We ran PBEsol on the band of the Al-O stretch of OH bonded to Al and In (one mode per cell) at the reacting site before the step O-H* + O-AlCl2* → (O)2AlCl* + HCl (earlier: AlCl3 monomer binds at O-H and loses Cl as HCl) on amorphous InGaZnO4 with 6.9 OH per nm² (1.2 nm² cell) (remark: one small patch, and a learned potential made the glass; other bonds also changed, which the equation doesn't show) and found that its mean bond length ⟨r⟩ of the stretching bonds is 1.790 Å.
We ran r2SCAN ΔSCF on an O atom (neighbours Ga at 1.83 Å (which has 4 O), Ga at 1.89 Å (4 O), Ga at 2.14 Å (5 O); 1.45 Å from the defect) at an O vacancy (charge +2; the missing O was bonded to 1 In and 2 Ga; nearest metals Ga at 1.7 Å, Ga at 2.3 Å, In at 2.5 Å, Ga at 3.0 Å and Ga at 3.2 Å) in a-InGaO (In:Ga = 1:5) (remark: not checked against measurements; a learned potential made the glass; without the cell's charged background, about 0.2 eV higher per unit of positive charge) and found that its core-electron binding energy shift ΔCEBE of O 1s from the O mean in the defect-free film is 0.03 eV.
When the reaction AlH3(N(CH3)3)* → AlH2(N(CH3)3)* + H* on Ir(111) precovered with 1.9 hfac per nm² (1.61 nm² cell, hfac: hexafluoroacetylacetonate) is calculated with rev-vdW-DF2 (remark: this method missed its lab check on clean surfaces' barriers; the clean surface's value is doubtful; the clean surface's cell may differ in width), the ETS(covered) − ETS(clean), both relative to the gas phase is -0.36 eV.
We ran transition-state theory on r2SCAN+rVV10 with PBEsol's prefactor on one adsorbed zinc atom at a step with a triangular microfacet (B type) on the (111) surface of palladium (remark: this method missed its lab check on barriers; the slab's magnetism may be an artefact; only a scale, as the barrier is under 3 kT) and found that its intralayer hop rate per path on the terrace, 250 °C is 1.1e+11 s⁻¹ and its intralayer hop rate per path on the terrace, 400 °C is 2.1e+11 s⁻¹.